| Compound | Space group | System | Functional | Result |
|---|---|---|---|---|
| K2PbO2 | P-1 | (010) surface | r2SCAN | surface energy 0.26 J m-2 |
| La3Bi5O12 | I-43m | - | r2SCAN+U | formation energy from the elements -2.34 eV atom⁻¹ |